- Nb₅TcNi₂B₆(310) surface [Cm], no spin: PBEsol γ_surf 3.23 J m-2
- Cu₂Pt₄SiB₂S₁₀(151) surface [P222₁]: r2SCAN (remark: may be polar) γ_surf 0.83 J m-2
- BeAl₂Ta₂O₉(20-1) surface [Cc]: r2SCAN γ_surf 1.10 J m-2
- SrBiHfO₄(100) surface [I4mm]: r2SCAN γ_surf 0.33 J m-2
- Bi₄In₈Ga₄O₂₁(110) surface [Cm]: r2SCAN γ_surf 1.01 J m-2
- MgAlSiP3 [C222], (310) surface: r2SCAN (remark: may be polar) γ_surf 0.95 J m-2
- Zr₂Al₅Si(113) surface [P-4m2]: r2SCAN γ_surf 1.67 J m-2
- LiCa7Lu2BiS4F16 [I4mm], (107) surface: r2SCAN+rVV10 γ_surf 0.77 J m-2
- HgIn2SnP4 [I-42m], (001) surface: r2SCAN γ_surf 0.70 J m-2
- K₄Zn₇Sn₆Sb₁₀(10-10) surface [R3m]: r2SCAN (remark: may be polar) γ_surf 0.45 J m-2
- LiY2Mg2AlB12 [Pmm2], (112) surface: r2SCAN γ_surf 1.95 J m-2
- MgBe₇O₈(21-30) surface [P3m1]: r2SCAN γ_surf 1.26 J m-2
- orthorhombic beryllium silicon nitride(210) surface [Pna2₁]: r2SCAN (remark: may be polar) γ_surf 2.79 J m-2
- scheelite-type lutetium orthovanadate(211) surface [I4₁/a]: r2SCAN γ_surf 1.06 J m-2
- Sc₆Ni₁₈Ge₁₁(011) surface [Immm], no spin: r2SCAN γ_surf 1.72 J m-2
- PrCr2Si2C [P4/mmm], (001) surface: r2SCAN γ_surf 1.56 J m-2
- SrCaF(103) surface [P4/nmm]: r2SCAN γ_surf 0.42 J m-2
- Y2Ge2O7 [C2/m], (110) surface: r2SCAN+rVV10 γ_surf 1.15 J m-2
- L12 CoNi3 [Pm-3m], (221) surface: r2SCAN γ_surf 2.38 J m-2
- BaPd(21-30) surface [P6₃/mmc]: r2SCAN γ_surf 0.61 J m-2
- LiGe₂Br₅(11-1) surface [Cm]: r2SCAN+rVV10 γ_surf 0.20 J m-2
- CdIn₂SiTe₄(110) surface [I-42m]: r2SCAN γ_surf 0.12 J m-2
- BiSn₃Te₂(10-14) surface [P-3m1]: r2SCAN+rVV10 γ_surf 0.40 J m-2
- BaGa₃AlThN₆(1-10) surface [P1]: r2SCAN (remark: may be polar) γ_surf 1.21 J m-2
- Tl3AsSe3 [R3m], (11-20) surface: r2SCAN+rVV10 γ_surf 0.38 J m-2
- Sr₂Mg₂Cu₃Zn₁₂(01-12) surface [R-3m]: r2SCAN γ_surf 0.98 J m-2
- Zn₄As₂Br₃(201) surface [Pa-3]: r2SCAN γ_surf 0.45 J m-2
- LaAgTi₂O₆(11-1) surface [Pc]: r2SCAN γ_surf 1.17 J m-2
- HfZrCo2Sb2 [P-4m2], (100) surface, no spin: r2SCAN (remark: may be polar) γ_surf 1.90 J m-2
- BeAlB₄(0001) surface [P6/mmm]: r2SCAN γ_surf 0.87 J m-2
- HgGaAlGeAs₄(102) surface [I-4]: r2SCAN γ_surf 0.63 J m-2
- Y2Co2C3 [P-4m2], (110) surface: r2SCAN γ_surf 1.19 J m-2